First-principles data

Crystal & Symmetry & Case & Functional & Adsorption energy of whole H2 in r2SCAN [eV] \\
\hline
K5NbO5 & C2/c & (010) surface & r2SCAN meta-GGA & -0.12 \\
Sc5Ir4Si10 & P4/mbm & (110) surface & r2SCAN meta-GGA & -0.29 \\
Ga1 Mg18 Ni8 Sb8 Te12 Zn1 & Pm & (001) slab & r2SCAN meta-GGA & -0.48 \\
Ru2 Si2 Th1 & I4/mmm & (001) slab & r2SCAN meta-GGA & -0.11 \\
K2 Mg1 O4 Sn1 & I$\bar{4}$ & (100) slab & r2SCAN meta-GGA & -0.12 \\
Rh2 Sn1 Te1 & P2$_{1}$/c & (100) slab & r2SCAN meta-GGA & -0.14 \\
Mg1 Nb1 O6 Ta1 & Cm & (010) slab & r2SCAN meta-GGA & -0.23 \\
Cr1 O2 Rb1 & R$\bar{3}$m & (10$\bar{1}$1) slab & r2SCAN meta-GGA & -0.14 \\
cubic aluminum phosphide & - & (110) slab & r2SCAN meta-GGA & -0.08 \\
Ba1 N2 Ti1 & P2$_{1}$/c & (100) slab & r2SCAN meta-GGA & -0.12 \\
silver fluoride & P6$_{3}$/mmc & (10$\bar{1}$0) slab & r2SCAN meta-GGA & -0.12 \\
Li2MgO2 & P42/nmc & (102) surface & r2SCAN meta-GGA & -0.08 \\
Bi1 Lu2 O2 & I4/mmm & (001) slab & r2SCAN meta-GGA & -0.16 \\
Cu14 H16 Ni15 Ti1 & P4 & (001) slab & r2SCAN meta-GGA & -0.24 \\
Bi15 Nd1 O1 Sb1 Se10 & Pm & (001) slab & r2SCAN meta-GGA & -0.12 \\
marcasite-type ruthenium dinitride & - & (101) slab & r2SCAN meta-GGA & -0.45 \\
half-Heusler TiIrAs & F$\bar{4}$3m & (110) slab & r2SCAN meta-GGA & -0.36 \\
Co1 Sb1 Se1 & Pmn2$_{1}$ & (101) slab & r2SCAN meta-GGA & -0.24 \\
Ba2RhO4 & I4/mmm & (001) surface & r2SCAN meta-GGA & -0.15 \\
Fe1 O14 P4 Ru1 Zn2 & P$\bar{1}$ & (110) slab & r2SCAN meta-GGA & -0.84 \\
BaMnO2 & P3121 & (0001) surface & r2SCAN meta-GGA & -0.10 \\
Nb1 O6 Ta1 Zn1 & C2/m & (100) slab & r2SCAN meta-GGA & -0.17 \\
Ge1 Si1 Ti1 & Fdd2 & (113) slab & r2SCAN meta-GGA & -0.38 \\
In24 O1 Ra27 Rb1 Se19 & Cm & (001) slab & r2SCAN meta-GGA & -0.09 \\
C2 Sc1 Ta1 & I4$_{1}$/amd & (100) slab & r2SCAN meta-GGA & -0.13 \\
Bi8 Cu3 Li5 Ni8 & R$\bar{3}$m & (0001) slab & r2SCAN meta-GGA & -0.31 \\
Mo1 O12 Y6 & R$\bar{3}$ & (0001) slab & r2SCAN meta-GGA & -0.10 \\
Ba1 F1 O5 Se1 V1 & Pbca & (100) slab & r2SCAN meta-GGA & -0.07 \\
Bi2 Ni1 Y2 & R3m & (01$\bar{1}$8) slab & r2SCAN meta-GGA & -0.79 \\
Co1 Ge2 Th1 & Cmcm & (131) slab & r2SCAN meta-GGA & -0.35 \\
M'-type yttrium tantalate & - & (010) slab & r2SCAN meta-GGA & -0.11 \\
Ga8 Pd3 Sm3 & Immm & (001) slab & r2SCAN meta-GGA & -0.17 \\